Computed values

According to HISS+SOC, a Bi-on-Si substitution (Bi_{Si}) in tetragonal La4Si2Sb (space group #122) (1 out of 8) has a near-Fermi-level density of states (DOS, window half-width ≈ 0.4 eV) of 0.634 states/eV per atom. According to r2SCAN+D3(BJ)-ATM, a Ga-on-Sn substitution (Ga_{Sn}) in tetragonal TiSn2O4 (space group #135) (1 out of 8) has a M_tot per cell of 1 μB and a maximum local spin moment of 0.143 μB. At the HSE06 level, the (010) orthorhombic Cd2Tl3I7 surface (space group #55) (22.1 Å thick layer) shows a calculated bandgap of 2.6 eV. According to r2SCAN+rVV10, tetragonal CrCu2S4 (space group #121) has an atomic volume of 19 Å³ per atom. At the r2SCAN level, neutral antisite Pt on the Ni sublattice (Pt_{Ni}) (site 3 of 3) in orthorhombic Ni3Pt3Fe2 (space group #47) (32-atom host supercell, chemical potentials taken from the elemental phases) shows a defect formation energy of 0.2 eV. According to HSE06, YGa3N4 (space group Pmm2) has a calculated bandgap of 2.6 eV. According to PET-OMat-S (machine-learned potential), the neutral Si vacancy (V_{Si}) (next to 2 Mo, 6 Si, 2 Ta and 2 Ti) in orthorhombic TaMo2TiSi4 (space group #25) (32-atom host supercell, chemical potentials taken from the elemental phases) has a defect formation energy of 1.9 eV. According to PBEsol, the (101) surface of Nb5In (space group P4/mmm) (9.6 Å film) has a surface formation energy of 2.3 J m-2. According to PBEsol, As substituting for Ir in L12 TiIr3 (space group Pm-3m) (1 in 24) has an energy of substitution of 0.3 eV. At the HSE06 level, the (100) tetragonal ordered In0.5Ga0.25Al0.25Te surface (space group #121) (4.1 Å thick layer) shows a mean distance to the closest neighbouring atom of 2.830 Å, a slab thickness d between the centres of the outermost atoms of 2.808 Å and a minimum interatomic distance of 2.642 Å. At the vdW-DF3-opt1 level, a Bi-on-Ge substitution (Bi_{Ge}) in chalcopyrite CdGeAs2 (1 out of 10) shows a calculated HOMO-LUMO gap of 0.000 eV. At the HSE06 level, monoclinic SnPb2CaTeS3 (space group #6) shows an orientationally averaged effective hole mass (harmonic average) of 0.113 m_0 and an energy of mixing ΔE_mix (reference states: CaPb2SnTe4 and CaPb2SnS4, both in space group P2/m) of 20.40 meV per atom.